DFT results

We ran DFT-PBEsol on As substituting for Te in trigonal Te in P3121 (1 in 27) (remark: doubtful: the k-mesh, or the interpolation on it, may be too coarse) and found that its cell parameter a is 4.401 Å, its c is 5.714 Å, its mean dopant-site bond length (CN = 2) is 2.695 Å and its atomic volume change ΔΩ/Ω0 is -2.191 %.

When the (010) surface of Sr3As4 in Fdd2 (13.3 Å film) is calculated with PBE+D3, the electron affinity is 2.71 eV.

We ran PET-MAD-S 1.6+D3(BJ) (machine-learned potential) on a neutral Se-on-Te antisite (site 2 of 5) in BiSb3SeTe5 in Cm (30-atom cell, from the pure elements) and found that its E_form is -0.11 eV.

We ran DFT-r2SCAN on Sc substituting for Ta in TaRu in R-3m (1 in 16) and found that its N(E) within ~0.4 eV of EF is 0.870 states/eV per atom.

We ran DFT-PBEsol on ordered Mg0.2Zn0.8S in Imm2, #44 and found that its cell volume per atom is 19.8 Å³/atom.

When a (001)-oriented surface of GeSb in Fm-3m, #225 (14.3 Å film) is calculated with optB88-vdW (remark: doubtful: it includes the strain energy of another functional's geometry), the surface formation energy is 0.47 J/m².

When a (111)-oriented surface of antifluorite Li2Se in Fm-3m, #225 (17.2 Å film) is calculated with DFT-HSE06, the electron affinity is 1.13 eV.

We ran DFT-r2SCAN on a 2D sheet of ordered In0.5Ga0.5Se in P3m1, #156 (1 layer) (remark: doubtful) and found that its valence band maximum below the vacuum level is 6.12 eV.